Simulation summary

amorphous HfO2 with 6.7 OH per nm², bis(ethylbenzene)molybdenum adsorbed, 1.19 nm² cell
functional: HSE06-D3(BJ)//r²SCAN+rVV10
remark: not checked against measurements; crowded by its periodic images; one patch of a glass that a learned potential made
molecular adsorption energy (negative if bound): -1.65 eV

bare Mo(110), MoO2Cl2 adsorbed on a full inhibitor layer of benzenethiol (bound by PhSH → C6H5S* + ½ H2; 2.0 per nm²), 1.54 nm² cell
functional: r²SCAN+rVV10
remark: not checked against measurements; the inhibitors move aside, over an unknown barrier
molecular adsorption energy (negative if bound): -2.33 eV

amorphous Si3N4 with 4.3 NH2 and 4.3 NH per nm², (cyclopentadienyl)tris(dimethylamido)hafnium adsorbed on a full inhibitor layer of octylphosphonic acid (bound by OctPO3H2 + NH2* → PC8H18O3* + NH3; 4.3 per nm²), less one molecule per cell,, 1.16 nm² cell
functional: rev-vdW-DF2//r²SCAN+rVV10
remark: not checked against measurements; one patch of a glass that a learned potential made; the reference layer relaxed to a lower form; the slab has a lower form
molecular adsorption energy (negative if bound): -0.63 eV

Si(100)-(2×1), with one OH and one H on each dimer, and every OH on the same side of the row, bis(cyclopentadienyl)ruthenium adsorbed, 1.18 nm² cell
functional: HSE06-D3(BJ)//r²SCAN+rVV10
remark: not checked against measurements
molecular adsorption energy (negative if bound): -0.88 eV

TiN(111), with a full layer of O in the places of the next N, and H on one O in three, carrying the product of O-H* + Mo(MeCp)(CO)2(NO) → O-Mo(CO)2(NO)* + MeCpH, H2 adsorbed, surface cell area 0.93 nm²
functional: optB88-vdW//r²SCAN+rVV10
remark: not checked against measurements
molecular adsorption energy (negative if bound): -0.13 eV

clean Ir(111), bis(ethylcyclopentadienyl)ruthenium adsorbed on a full inhibitor layer of aniline (bound by aniline → aniline*; 1.3 per nm²), less one molecule per cell,, surface cell area 1.59 nm²
functional: r²SCAN+rVV10
remark: not checked against measurements
molecular adsorption energy (negative if bound): -1.35 eV

bare cubic TaN(100), distorted, tetrakis(dimethylamido)hafnium adsorbed, 1.54 nm² cell
functional: RPBE//r²SCAN+rVV10
remark: not checked against measurements; a structure isn't fully relaxed; includes a rearrangement of the surface; its electronic state is in doubt; the ideal slab's distortion is peculiar to this cell
molecular adsorption energy (negative if bound): -0.31 eV

clean Cu(111), pentakis(dimethylamido)tantalum adsorbed on a full inhibitor layer of aniline (bound by aniline → C6H6N* + ½ H2; 5.4 per nm²), less one molecule per cell,, surface cell area 1.48 nm²
functional: r²SCAN+rVV10
remark: not checked against measurements
molecular adsorption energy (negative if bound): -0.67 eV